Calculated properties

transition-state theory with Eckart tunneling on PBE0-D3(BJ)//ωB97X-D3(BJ) gives IrCl3 + Si2H6 → Ir(SiH3)Cl2 + SiH3Cl (silylation, gas phase) (remark: not checked against measurements; overstated, as the saddle lies below the reactants; strong spin-orbit coupling is left out) a base-10 logarithm of the limiting high-pressure rate constant k_∞ in cm³ molecule⁻¹ s⁻¹ at 100 °C of -9.5, a base-10 logarithm of the limiting high-pressure rate constant k_∞ in cm³ molecule⁻¹ s⁻¹ at 200 °C of -9.5, a base-10 logarithm of the limiting high-pressure rate constant k_∞ in cm³ molecule⁻¹ s⁻¹ at 300 °C of -9.8 and a base-10 logarithm of the limiting high-pressure rate constant k_∞ in cm³ molecule⁻¹ s⁻¹ at 400 °C of -10.4. r2SCAN with HSE06 band edges predicts that the point defect W_Hf in ordered Hf0.5Zr0.5O2 (No. 4) (ordered alloy) has a zero-phonon line (ZPL) for hole capture at q = +1 of 3.07 eV, a Franck–Condon shift for hole capture at charge +1 of 0.86 eV, a mean phonon energy ħω for hole capture at q = +1 of 74 meV, a lower limit of the Huang-Rhys parameter for hole capture at q = +1 of 11.6, a classical activation energy for non-radiative capture of a hole by the defect with charge +1 of 1.43 eV and an emission linewidth at 300 K for hole capture by the +1 charge state of 0.63 eV. PBE0-D3(BJ)/SMD//B3LYP-D4 predicts that the aqueous cleavage of the Si-Si bond of Si(OH)-Si across the dimer of a nine-atom cage cut from Si(100) and capped with H (a cluster model of silicon) by OH⁻ (3 further explicit waters, etchant at 1 mol/L, direct path with no adduct) (remark: this method missed its lab check; the change with temperature is unreliable; a lower path may exist) has a log10(k_Eyring/s⁻¹) per bond at 80 °C with 1 mol/L etchant of 2.0. HISS predicts that an N DB (backed by 2 Si) near the Si(001)/nitrided SiO2 interface (2.0 Å into the a-SiO2 from interface 2) (remark: one site in one model; shallow levels aren't counted) has an equilibrium trap charge state with E_F at E_v of Si of 0.00 e and a stable charge state at the Si CBM of -1 e. r2SCAN predicts that a single O2 molecule in an interstitial position in amorphous InGaZnO4 cooled from the melt at 3 K/ps (charge -1, as a superoxide ion, with O bonded to Zn at 2.13 Å, and O bonded to Zn at 2.11 Å) (remark: a learned potential made the glass) has an interatomic distance in the O–O bond of 1.323 angstrom, a largest harmonic vibrational wavenumber with only the defect atoms free to move of 1189 cm⁻¹ and a Bader charge averaged over those O atoms of -0.40 e. r2SCAN-D4/SMD//B3LYP-D4 predicts that the transformation of HF plus SiH(OH)(GeH3)2 into SiF(OH)(GeH3)2 plus H2 under aqueous conditions (1 mol dm⁻³ in pure water, undissociated forms, no explicit solvent) (remark: checked against only a few measurements; the continuum hydrates HF too weakly) has a ΔG_rxn at 25 °C of -114.3 kJ mol⁻¹. scalar-relativistic LDA gives the isolated neutral Y–Cd diatomic system (lowest-energy state found, with respect to the isolated atoms) (remark: not checked against measurements) an interaction potential at an internuclear distance of 1.3 Å of 60.57 eV, an interaction potential at an internuclear distance of 1.4 Å of 41.15 eV, an interaction potential at an internuclear distance of 1.5 Å of 28.06 eV, an interaction potential at an internuclear distance of 1.6 Å of 19.23 eV, an interaction potential at an internuclear distance of 1.8 Å of 9.065 eV and an interaction potential at an internuclear distance of 2 Å of 4.132 eV. ωB97M-V//PBE0-D3(BJ) predicts that gaseous WI has a multiplicity (2S + 1) of the ground state of 6. rev-vdW-DF2//r2SCAN+rVV10 predicts that the reaction O-[C3H9Si]* + Ru(acac)2(CO)2 → O-Ru(acac)(CO)2* + [C3H9Si]acac (Ru(acac)2(CO)2 = bis(acetylacetonato)dicarbonylruthenium) at a full inhibitor layer of (dimethylamino)trimethylsilane (bound by SiMe3(NMe2) + H* → SiC3H9* + C2H7N; 2.8 per nm²), less one molecule per cell, on amorphous SiO2 with 4.1 OH per nm² (1.45 nm² cell) (remark: not checked against measurements; a higher saddle may lie on the way; crowded by its periodic images; one patch of a glass that a learned potential made; the slab has a lower form) has a transition-state energy relative to the adsorbed state of 3.18 eV. optB88-vdW//PBE0-D3(BJ) gives the gas-phase reaction Al(C2H5)2(EtCp) → AlH(C2H5)(EtCp) + C2H4 (remark: the same calculation in ωB97M-V missed its lab check) a 298 K enthalpy of reaction of 106.4 kJ mol⁻¹. LAK + Landauer transport gives the fcc Ir(111) / 1 atomic plane of bcc Ta(110) / fcc Ir(111) junction (lowest layer named first, shared in-plane supercell holding 6:5:6 surface cells, peak strain 0.9%, angle between close-packed rows across the lower interface 19°, across the upper 19°, metal on both sides oriented alike) (remark: the same calculation in r2SCAN missed its lab check on sharp joins of pure metals; an idealized interface) a specific resistance of 1.05 fΩ m², an average reflection probability R of 66.2 % and a Landauer G/A of 0.6285 ×10¹⁵ S/m². r2SCAN+rVV10//rev-vdW-DF2 gives the reaction Co(tmeda)* → Co* + tmeda* on Si-terminated CoSi2(111) precovered with 16.1 Si per nm² (1.12 nm² cell, tmeda: tetramethylethylenediamine) (remark: this method puts whole depositions too far uphill) a surface reaction energy ΔE, each adsorbate in its own cell of 0.64 eV. r2SCAN ΔSCF on HSE06 geometries predicts that a Si atom (bonded to 1 Si at 2.33 Å and 3 Ge at 2.38 Å; 8.7 Å into the Si0.75Ge0.25 from the interface) in a stack of SiO2 on Si0.75Ge0.25(110) pseudomorphic to Si (remark: atoms' shifts narrowly missed their lab check; one small model of the interface; the frozen core made Si's shifts 12% too large in test molecules) has a Si 2p binding energy shift relative to the average inside the Si0.75Ge0.25 layer of 0.02 eV. r2SCAN+rVV10 gives the NbN/ZnO/NbN stack in short circuit ((0001)-oriented wurtzite film, N-terminated (111) electrodes) (thickness 8 cation planes, B1-NbN strained in plane to the ferroelectric, atomically sharp interfaces, monodomain) (remark: not checked against measurements; an electrode reconstructed; carriers spilled into the film in r2SCAN+rVV10, so barriers and fields reflect a pinned band edge, not the interface) a film-center-to-bulk ratio of out-of-plane polarization of 101 %. ωB97M-V//ωB97X-D3(BJ) predicts that the gas-phase ion-pair formation e⁻ + Ge(NHMe)4 → Ge(NHMe)3⁻ + NHMe⁺ (rearranged) + e⁻ (remark: not checked against measurements) has a thermodynamic threshold energy at 0 K of 7.70 eV. rev-vdW-DF2//r2SCAN+rVV10 predicts that the removal of one surface atom as AlBr3(g) on Br-substituted, OH-terminated amorphous Al2O3 (rearranged, 3.6 OH nm⁻² replaced) (cell area 1.11 nm²) (remark: not checked against measurements; a rebuilt layer, which a real surface needn't reach; an upper bound; one patch of a glass that a learned potential made) has a ΔE_rem (minimum over sites found, any ligands supplied by the surface) of 5.69 eV.